Simulation summary

CH₃CH₂CH₂CH* → CH₃CH₂CH₂C* + H* on the Si-terminated Mo₃Si(110) surface was studied in harmonic transition-state theory on rev-vdW-DF2 (remark: this method missed its lab check on barriers), where its log10 of the forward rate constant in s⁻¹ (200 °C) equals 10.4, its log10 of the forward rate constant in s⁻¹ (300 °C) equals 10.9, its log10 of the forward rate constant in s⁻¹ (400 °C) equals 11.2 and its log10 of the backward rate constant in s⁻¹ (300 °C, per site at unit coverages) equals 11.5. Within rev-vdW-DF2, loss of one Cl atom from adsorbed SiBr₂Cl to the surface, forming SiBr₂* and Cl*, on Si-terminated WSi₂(112) in the tetragonal phase (remark: not checked against measurements) is found to have a reaction energy (each species adsorbed separately) of -0.45 eV. Within PBEsol, a B interstitial (Bᵢ) in rock-salt MgO (in the lowest form on its migration path) (remark: the supercell may bias an open shell's anisotropy; not checked against measurements) is found to have a lowest principal value of the elastic dipole (positive if it expands the crystal) (charge -1, Fermi level at the valence band top) of 24.2 eV, a middle principal value of the elastic dipole (positive if it expands the crystal) (charge -1, Fermi level at the valence band top) of 24.2 eV and a highest principal value of the elastic dipole (positive if it expands the crystal) (charge -1, Fermi level at the valence band top) of 24.8 eV. Within r2SCAN on r2SCAN+rVV10 geometries, an Y_Hf–V_O pair at the 180° domain wall lying in the (010) plane of the polar o-phase (Pca2₁) of HfO₂ (with the tetragonal pattern reversed and the polar layers in register, which is locally Pbca, charge +1, defect at (0, 0, 0) and (0.25, -0.25, 0.25) of the non-polar parent's cell, 3-fold O site, one defect per 53 Å² of wall, wall moving with oxygen crossing the cation plane) (remark: not checked against measurements) is found to have a barrier for the same area of wall without the defect of 0.856 eV.